Calculated properties

Q: What does r2SCAN+rVV10 give for one adsorbed Mn atom on a (110)-oriented W substrate compressed by 3% along both in-plane directions?
A: The distance to the nearest W atom (at the easiest hop's saddle) is 2.58 Å, the height above the clean surface's outermost atom (at the easiest hop's saddle) is 2.19 Å, the Bader charge (at the easiest hop's saddle) is 0.38 e and the magnitude of its Hirshfeld spin moment (at the easiest hop's saddle) is 4.37 μB.